Computed values

| crystal | space group | system | method | remark | result |
|---|---|---|---|---|---|
| amorphous 5:1:6 indium-gallium-zinc oxide | - | O atom (neighbours Ga at 1.89 Å (which has 4 O), Zn at 1.96 Å (4 O), In at 2.24 Å (5 O), Zn at 2.27 Å (5 O)), defect-free, melt-quenched sample 6 | r²SCAN ΔSCF | not checked against measurements; a learned potential made the glass | core-level O 1s binding-energy shift (relative to its element's mean in the defect-free film) 0.40 eV |
| zincite (zinc oxide) | - | Ru-for-Zn substitution (RuZn), charge 0, spin 2, about Cs symmetry, nucleus: O with 3 Zn at 1.95 to 1.98 Å and 1 Ru at 2.08 Å, 2.08 Å from the atom with the most spin, mean of 2 alike | DFT-HSE06 | - | isotropic ¹⁷O hyperfine coupling a -12.7 MHz; axial ¹⁷O hyperfine coupling b (A∥ = a + 2b) -1.05 MHz; quadrupole coupling eQVzz/h of ¹⁷O 0.73 MHz; field-gradient asymmetry η 0.49; net spin on the atom (in its Voronoi cell) 0.177 electrons; net s spin on the atom (in its PAW sphere) 0.006 electrons |
| Cl on N's site beside a vacancy of N in free-standing monolayer h-BN | - | - | r²SCAN+rVV10 | a lower bound, as the guest's own compounds aren't counted; not checked against measurements | formation energy when neutral (B-rich, with Cl from Cl2 gas) 5.13 eV; formation energy when neutral (N-rich, with Cl from Cl2 gas) 10.51 eV |
| Nb | Im-3m | La migration by the vacancy mechanism, on Nb's site, paired with a vacancy of Nb | optB86b-vdW on r²SCAN geometries | the same calculation in r2SCAN missed its lab check on differences between solutes | activation energy of diffusion with equilibrium vacancies 2.95 eV; activation energy of diffusion at a fixed vacancy concentration 0.15 eV |
| Mo3Al | Pm-3n | Zr migration by the vacancy mechanism, on Mo's site, paired with a vacancy of Mo | PBEsol on r²SCAN geometries | not checked against measurements; an upper bound; activation energies built on it missed their lab check | migration barrier (in all three dimensions) 3.96 eV; top of the highest hop in which the guest moves (above the lowest guest-vacancy pair) 3.23 eV |
| cubic yttria | Ia-3, #206 | Ca-for-Y substitution paired with a Hf-for-Y substitution (CaY–HfY), most favourable atomic arrangement for each defect charge | DD-r²SCAN | not checked against measurements | lowest principal value of the elastic dipole (positive if it expands the crystal) (charge 0) -7.6 eV; middle principal value of the elastic dipole (positive if it expands the crystal) (charge 0) -6.1 eV; highest principal value of the elastic dipole (positive if it expands the crystal) (charge 0) -4.1 eV |
| hydroxylated m-HfO2(-111) with 2.3 terminal OH, 2.3 bridging OH and 2.3 H2O per nm² | - | surface Hf atom (bonded to 6 O, and to S of the adsorbate; 2.0 Å below the adsorbate-free surface's top heavy atom) beside intact adsorbed EtSH, coverage = 0.76/nm2 | HSE06 ΔSCF on r²SCAN+rVV10 geometries | its lab check passed, but had no case like this; its calibration, in a metal, may not carry over; less sure for a transition metal in a compound | core-level Hf 4f7/2 binding energy (from the vacuum level of the adsorbate-free surface, calibrated to one measured line) 21.04 eV |
| diamond (carbon) | - | substitutional Al impurity paired with a substitutional Mg impurity (AlC–MgC), charge +1, spin 1, about C3v symmetry, nucleus: Al with 9 C at 1.78 to 2.11 Å and 1 Mg at 2.12 Å, part of the defect, 3.63 Å from the atom with the most spin | DFT-HSE06 | - | quadrupole coupling eQVzz/h of ²⁷Al 11.1 MHz; field-gradient asymmetry η 0.00; net spin on the atom (in its Voronoi cell) 0.002 electrons; net s spin on the atom (in its PAW sphere) -0.001 electrons; net p spin on the atom (in its PAW sphere) 0.002 electrons; net d spin on the atom (in its PAW sphere) 0.002 electrons |
| [In(H2PO4)3(H2O)3] in aqueous solution | - | octahedral, singlet, ligand bound by 3 phosphoryl O, protonated at phosphoryl O ×6; ligand, in any protonation state: phosphate | ωB97M-V/SMD//B3LYP-D4 with no outer waters | - | intrinsic atomic orbital charge on In 1.59 e; mean intrinsic atomic orbital charge per H2PO4 ligand -0.66 e; mean intrinsic atomic orbital charge per water ligand 0.13 e; intrinsic atomic orbital charge on the most positive H 0.442 e |
| otherwise clean AlAs(110) | - | reaction Cl* + H* → HCl(g) (recombinative desorption) at two top atoms that face each other across a trough (Al-Cl and As-H), lateral cell size 1.36 nm² | rev-vdW-DF2//r²SCAN+rVV10 | r2SCAN+rVV10 missed its lab check on barriers; no saddle was found | activation barrier 1.41 eV |
| iPrOH adsorbed on bare β-Si3N4(0001) | - | coverage 0.67 per nm², reacted: split into C3H7O (on Si) and H (on N), 1 O-H bond opened | ωB97M-V//r²SCAN+rVV10 | not checked against measurements; the surface is metastable, as it has a lower form; other products may be lower | reactive adsorption energy from the gas (negative if exothermic) -4.08 eV |
| N dangling bond (backed by two Si) with O in place of the N near the interface of SiO2 on Si3N4 | - | 0.4 Å from interface 1 on the amorphous Si3N4 side | DFT-HSE06 | one site in one model; shallow levels aren't counted | stable charge across the gap of amorphous Si3N4 0.00 e |
| RuTi | Pm-3m, #221 | Zr diffusing by the vacancy mechanism, substitutional on the Ti site, paired with V_Ti | optB86b-vdW on r²SCAN geometries | the same calculation in r2SCAN missed its lab check; an upper bound | activation energy of diffusion at a fixed vacancy concentration 2.42 eV |
| an O vacancy with added Cl near the interface of Al2O3 on As-terminated In0.5Ga0.5As(001) | - | 1.0 Å into the amorphous Al2O3 from interface 1, the upper As-terminated (001) face of In0.5Ga0.5As against Al2O3 | DFT-HSE06 | one site in one model | net spin moment (charge state +1) 0.00 μB; length of the Cl atom's shortest bond, to Al (charge state +1) 2.234 Å; intrinsic atomic orbital (IAO) charge of the Cl atom (charge state +1) -0.12 e |
| slab model of the antipolar orthorhombic Pbca Hf0.5Zr0.5O2 (011) surface (free-standing, 12 cation layers) | - | indexing cell: 10.0 × 5.2 × 5.1 Å, cation order: alternating Hf/Zr planes, adsorbates: none | LDA on r²SCAN+rVV10 geometries | not checked against measurements | surface energy (mean of both faces) 1.98 J/m2; energy relative to the bulk monoclinic (P21/c) phase 402.3 meV per cation; energy of the crystal that it was cut from relative to the bulk monoclinic (P21/c) phase 26.8 meV per cation; magnitude of the difference between its faces' vacuum levels 0.11 eV |
| hydroxylated cubic bixbyite In2O3(111) (3.4 bridging OH/nm²) | - | F atom (bonded to 3 In of the surface) of reacted MoF6 (split into F5MoO (with O from the slab, on In) and F (on In)), coverage = 0.56/nm2 | r²SCAN+rVV10 | other products may be lower | shortest bond length F-In (to the surface) 2.18 Å; longest bond length F-In (to the surface) 2.28 Å; height above the adsorbate-free surface's top heavy atom -1.2 Å |
| α-cristobalite SiO2(101) with 4.9 single silanols per nm² | - | band of the Si-O stretch of OH bonded to Hf and Si (one mode per cell) at the reacting site before the step O-HfI3* + H2O → O-HfI2(OH)* + HI (earlier: HfI4 binds at O-H and loses I as HI), 1.6 nm² cell | rev-vdW-DF2 | - | mean length of the stretching bonds 1.692 Å |
| metathesis reaction TaHBr4 + SiH4 → TaH2Br3 + SiH3Br in the gas phase | - | - | transition-state theory with Eckart tunneling on ωB97M-V//ωB97X-D3(BJ) | not checked against measurements | log10 of the rate constant in cm³ molecule⁻¹ s⁻¹ (100 °C, high-pressure limit) -25.4; log10 of the rate constant in cm³ molecule⁻¹ s⁻¹ (200 °C, high-pressure limit) -22.9; log10 of the rate constant in cm³ molecule⁻¹ s⁻¹ (300 °C, high-pressure limit) -21.3; log10 of the rate constant in cm³ molecule⁻¹ s⁻¹ (400 °C, high-pressure limit) -20.1 |
| amorphous InGaZnO4 quenched at 270 K/ps | - | Zn atom (bonded to 5 O; to 4 O without the defect; 2.99 Å from the defect) at an O vacancy with one H 4.0 Å away (charge +1; as H on metal; the missing O was bonded to 1 In and 2 Zn; the metals nearest to the vacant site are Zn at 1.8 Å, In at 2.2 Å, Zn at 2.3 Å, In at 2.8 Å and Ga at 3.1 Å) | HSE06 on r²SCAN geometries | such values missed their lab check; a learned potential made the glass; includes a lasting rearrangement of the glass | quadrupole coupling C_Q of ⁶⁷Zn -29.2 MHz |
| the gas-phase insertion Ti(CH3)2Cp2 + SiF2 → Ti(SiF2CH3)(CH3)Cp2 | - | - | ωB97X-D3(BJ) | - | Ti-C distance (broken bond, in the product) 3.81 Å; Ti-C Mayer bond order (broken bond, in the product) 0.02; Ti-Si distance (new bond in the product) 2.46 Å; Ti-Si Mayer bond order (new bond in the product) 0.81; Si-C distance (new bond in the product) 1.87 Å; Si-C Mayer bond order (new bond in the product) 1.14 |
| reaction SiH4* → SiH3* + H* on Si-terminated CoSi2(111) precovered with 2.7 Me-amd per nm² | - | 1.49 nm² cell, Me-amd: N,N'-dimethylacetamidinate | harmonic transition-state theory on RPBE//rev-vdW-DF2 | the layer rearranges into a lower form than its reference; the layer has a lower arrangement that the search missed; counts from the reactant's rearranged layer; the reactant is unbound in this method, so this means little | log10 of the forward rate constant in s⁻¹ (200 °C) 0.2; log10 of the forward rate constant in s⁻¹ (300 °C) 2.2; log10 of the forward rate constant in s⁻¹ (400 °C) 3.6 |
| pristine Cu(100) | - | C atom (bonded to 2 H and C, and to Cu of the surface; one of 2 alike) of intact adsorbed C2H4, coverage = 0.99/nm2 | r²SCAN+rVV10 | - | bond length C-H 1.09 Å; bond length C-C 1.37 Å; bond length C-Cu (to the surface) 2.18 Å; height above the adsorbate-free surface's top heavy atom 2.3 Å |
| gaseous CHF2O | - | name: difluoromethoxy radical | G0W0@ωB97X-D3(BJ)//ωB97X-D3(BJ) | not checked against measurements | binding energy of occupied level 1 (counted from the highest, with levels of like energy grouped) 13.5 eV; binding energy of occupied level 2 (counted from the highest, with levels of like energy grouped) 14.2 eV; binding energy of occupied level 3 (counted from the highest, with levels of like energy grouped) 14.6 eV; binding energy of occupied level 4 (counted from the highest, with levels of like energy grouped) 15.8 eV; binding energy of occupied level 5 (counted from the highest, with levels of like energy grouped) 15.8 eV; binding energy of occupied level 6 (counted from the highest, with levels of like energy grouped) 16.5 eV |
| Si dangling bond (backed by three C) with added S near the interface of nitrided SiO2 on the polar faces of 4H-SiC | - | 0.7 Å into 4H-SiC from interface 1, Si face (0001) of 4H-SiC against nitrided SiO2 | DFT-HSE06 | one site in one model; a lower structure may be missing; the passivant also bonds to other atoms; its depth differs with its charge; this method missed its lab check | transition level above valence band of 4H-SiC (+1/0) 0.67 eV |
| isolated F adatom on a 1T-ZrS2 monolayer | - | - | DFT-PBEsol | the same calculation in r2SCAN+rVV10 missed its lab check on barriers | hopping diffusion barrier in the easiest direction 0.698 eV |
| tetragonal rutile tin dioxide | - | Mg-for-Sn substitution (MgSn), charge state -1, 1 unpaired electron, free-carrier scattering neglected, directionally averaged | PBEsol (partly with r²SCAN force constants) + T-matrix and Boltzmann transport | the same calculation in r2SCAN missed its lab check on dopants that give free carriers; the defect's scattering is probably a little low; leaves out scattering by the defect's spin or reorientation; the change in the bonds probably reaches beyond the atoms calculated; sensitive to a small gap between the defect's levels | threshold defect concentration (lowering the lattice thermal conductivity at 300 K by 10%) 2.1e+19 cm⁻³; threshold defect concentration (lowering the lattice thermal conductivity at 300 K by 50%) 3e+20 cm⁻³ |
| bare Ir(111) surface | - | band of the bend of CH bonded to two C and Ir (the 2nd highest in wavenumber of 5 such; one mode per cell) at the reacting site after the step RuCp2 → Ru(C5H5)* + C5H5*, A_cell = 1.0 nm² | r²SCAN+rVV10 | not checked against measurements; the product may have lower forms | infrared intensity (per cell, field normal to the surface) 0.0 km/mol |
| pristine Mo(110) | - | O atom (in C11H10Co2O5; bonded to C, and to Mo of the surface; one of 2 alike) of the adsorbed product of the step CCTBA → CO* + C11H10Co2O5* (CCTBA dissociates at its Co-C bond), coverage = 0.89/nm2 | r²SCAN ΔSCF on r²SCAN+rVV10 geometries | its lab check passed, but had no case like this; the product may have lower forms | core-level O 1s binding energy (from the Fermi level, calibrated to one measured line) 530.89 eV |
| Si(100)-(2×1), with one OH and one H on each dimer, and every OH on the same side of the row | - | Si atom (in a molecule with no bond to the surface; bonded to O and 3 C) of intact adsorbed SiMe3(OEt), coverage 0.85 per nm² | PBEsol ΔSCF on r²SCAN+rVV10 geometries | not checked against measurements; the surface is metastable, as it has a lower form | core-level Si 2p3/2 binding-energy shift (relative to Si bonded to O and 3 C in gaseous SiMe3(OEt)) -0.04 eV |
| ruthenium (Ru) | P6_3/mmc, #194 | Mn impurity on the (0001) surface, manganese replacing a surface-layer ruthenium atom at the foot of a close-packed B step with a triangular microfacet, one solute per 8.1 Å of step, on unreconstructed vicinal (01-19) with terraces of mean width 10.5 Å separated by alternating A and B steps | DFT-PBEsol | converged only to about 0.04 eV | change in the work function from the clean surface's 0.00 eV |
| antiferrodistortive STO | - | Ag-for-Ti substitution (AgTi), net spin moment: 1 μB for charge 0, 2 μB for charge -1 | DD-r²SCAN | one charge is never the lowest (negative U); depends on the cell's size; may include a distortion of the host itself; such barriers missed their lab check, and real ones can be far lower | classical capture barrier from the configuration-coordinate curves (electron capture at charge 0) 0.46 eV; Marcus capture barrier (electron capture at charge 0) 0.62 eV; Marcus capture barrier (hole capture at charge -1) 0.00 eV |
| 4H-silicon carbide | P6_3mc, #186 | As-for-Si substitution paired with H in an interstitial position (As_Si–H_i), at a hexagonal (h) Si lattice site, total spin moment 0 μB in the +2 charge state and 1 μB in the +1 charge state, a metastable rather than ground state in the +1 charge state | DFT-HSE06 | one charge is never the lowest (negative U); the pair isn't bound at some charges | mass-weighted displacement ΔQ between the charge states (+2/+1) 1.61 amu^½ Å; largest displacement of an atom between the charge states (+2/+1) 1.05 Å |